CaBi2F8 (space group C2/m) was studied in r²SCAN, where its electron density of states mass equals 1.5 m_e, its effective density of conduction states at 300 K equals 4.7e+19 per cm³, its distance to the next conduction band equals 1.14 eV, its hole mass equals 2.2 m_e, its hole density of states mass equals 3.7 m_e and its effective density of valence states at 300 K equals 1.8e+20 per cm³.

Within r²SCAN, dugganite-type Pb3Zn3V2TeO14 is found to have an electron density of states mass of 0.62 m_e, an effective density of conduction states at 300 K of 1.2e+19 per cm³, a distance to the next conduction band of 0.11 eV, a hole mass of 3.3 m_e, a hole density of states mass of 6.0 m_e and an effective density of valence states at 300 K of 3.7e+20 per cm³.

Within r2SCAN+U, NaLiMnCl4 (space group Imma) is found to have an electron density of states mass of 4.8 m_e, an effective density of conduction states at 300 K of 2.6e+20 per cm³, a distance to the next conduction band of its spin of 0.28 eV, a hole mass of 18 m_e, a hole density of states mass of 16 m_e and an effective density of valence states at 300 K of 1.6e+21 per cm³.

Within r²SCAN, Li3PbMnO6 (space group P1) is found to have an electron density of states mass of 12 m_e, an effective density of conduction states at 300 K of 1.1e+21 per cm³, a distance to the next conduction band of its spin of 1.16 eV, a hole mass of 6.2 m_e, a hole density of states mass of 10 m_e and an effective density of valence states at 300 K of 7.9e+20 per cm³.

BaCuScSe3 (space group Cmcm) was studied in r²SCAN, where its electron density of states mass equals 0.80 m_e, its effective density of conduction states at 300 K equals 1.8e+19 per cm³, its distance to the next conduction band equals 0.25 eV, its hole mass equals 0.63 m_e, its hole density of states mass equals 0.72 m_e and its effective density of valence states at 300 K equals 1.5e+19 per cm³.

PbFe2(AsO4)2(OH)2 (space group C2/m) was studied in r2SCAN+U, where its electron density of states mass equals 13 m_e, its effective density of conduction states at 300 K equals 1.1e+21 per cm³, its distance to the next conduction band of its spin equals 0.00 eV, its hole mass equals 1.8 m_e, its hole density of states mass equals 1.9 m_e and its effective density of valence states at 300 K equals 6.6e+19 per cm³.

Within r²SCAN, Ca7CuPt2O12 (space group C2) is found to have an electron density of states mass of 7.1 m_e, an effective density of conduction states at 300 K of 4.8e+20 per cm³, a distance to the next conduction band of its spin of 1.49 eV, a distance to the conduction bottom of the other spin of 1.54 eV, a hole mass of 3.8 m_e and a hole density of states mass of 4.2 m_e.

Within r²SCAN, NdScNpO6 (space group P-31c) is found to have an electron density of states mass of 17 m_e, an effective density of conduction states at 300 K of 1.8e+21 per cm³, a distance to the next conduction band of its spin of 0.00 eV, a distance to the conduction bottom of the other spin of 0.08 eV, a hole density of states mass of 34 m_e and an effective density of valence states at 300 K of 5e+21 per cm³.